r²SCAN+U gives double perovskite MoNiBa₂O₆ a shear elastic modulus of 77 GPa and an elastic modulus of 195 GPa.
r²SCAN+rVV10 with HSE06 band edges gives the Sc₂S₃(001)/Gd₃NbO₇(100) interface (remark: 4f levels left out) a valence-band offset (Sc₂S₃ minus Gd₃NbO₇) of 1.77 eV and a conduction-band offset (Sc₂S₃ minus Gd₃NbO₇) of -0.554 eV.
r²SCAN+rVV10 gives a NiBr₂(0001)/hexagonal MoS₂(0001) stack an ideal work of separation of 0.258 J m-2, a shortest nearest-neighbour distance across the interface of 3.55 Å and a dipole-induced potential shift at the interface of -0.0855 eV.
r²SCAN+rVV10 with HSE06 band edges gives the GaO₂H(100)/K₂HgO₂(101) interface a valence-band offset (GaO₂H minus K₂HgO₂) of -1.57 eV and a conduction-band offset (GaO₂H minus K₂HgO₂) of 0.670 eV.
r²SCAN+rVV10 with HSE06 band edges gives the VP(101̄0)/cubic CdSe(100) contact (remark: this method failed a lab check: a barrier's change between two metals on one substrate) a Schottky barrier to the conduction band of 0.0250 eV and a Schottky barrier to the valence band of 1.37 eV.
r²SCAN+rVV10 predicts that a Sn(110)/Co₂MnAl(100) stack has an ideal work of separation of 2.84 J m-2, a shortest nearest-neighbour distance across the interface of 2.48 Å and a contact potential difference (CPD) of 0.182 eV.
r²SCAN+rVV10 with HSE06 band edges gives the ScAlO₃(100)/SiO₂(100) (P4₁2₁2) interface a valence-band offset (ScAlO₃ minus SiO₂) of 1.64 eV and a conduction-band offset (ScAlO₃ minus SiO₂) of 0.621 eV.
r²SCAN+rVV10 with HSE06 band edges predicts that P4/nmm BaHI(001) on I4/mmm Ba4As2O(001) has a valence-band offset (BaHI minus Ba₄As₂O) of -2.77 eV and a conduction-band offset (BaHI minus Ba₄As₂O) of -0.413 eV.
r²SCAN+rVV10 predicts that a Ta₄AlC₃(0001)/Cu(111) stack, coincidence cell 2 has an ideal work of separation of 4.36 J m-2, a shortest nearest-neighbour distance across the interface of 2.53 Å and a contact potential difference (CPD) of 0.0267 eV.
r2SCAN gives the PbCaF₄ (101) surface in P4/mmm a γ_surf of 0.33 J m-2.
r²SCAN+rVV10 predicts that a Ni(001) coating on anatase-type TiO₂(101) has an interface distance d_int of 1.52 Å.
HSE06 + SOC predicts that Al₀.₁₈₇₅Ga₀.₈₁₂₅N/Al₀.₃₇₅Ga₀.₆₂₅N on Al₀.₁₈₇₅Ga₀.₈₁₂₅N(101̄0) has a conduction-band offset (Al₀.₃₇₅Ga₀.₆₂₅N minus Al₀.₁₈₇₅Ga₀.₈₁₂₅N) of 0.182 eV, a calculated band gap of Al₀.₁₈₇₅Ga₀.₈₁₂₅N of 3.62 eV and a calculated band gap of Al₀.₃₇₅Ga₀.₆₂₅N of 3.94 eV.
r²SCAN+rVV10 predicts that a TiGe₂(001)/ScAl₃(111) stack, coincidence cell 2 has an ideal work of separation of 2.69 J m-2, a shortest nearest-neighbour distance across the interface of 2.68 Å and a contact potential difference (CPD) of -0.0962 eV.
r²SCAN+rVV10 with HSE06 band edges predicts that the RbLuS₂(101̄1)/Si(100) interface, coincidence cell 2 has a valence-band offset (RbLuS₂ minus Si) of -1.51 eV and a conduction-band offset (RbLuS₂ minus Si) of 0.604 eV.
r²SCAN+rVV10 gives Co(0001) on Ga2O3(100) (β-gallia structure) (remark: this method failed a lab check: a work of adhesion's change between two substrates) an ideal work of separation of 1.02 J m-2, a Wad (capped at 2γ_metal) of 1.02 J m-2 and a contact angle (CA) of 127 °.
r²SCAN+rVV10 gives a Cu₃Sn(100)/CoSi₂(111) stack an ideal work of separation of 2.39 J m-2, a shortest nearest-neighbour distance across the interface of 2.28 Å and a contact potential difference (CPD) of -0.510 eV.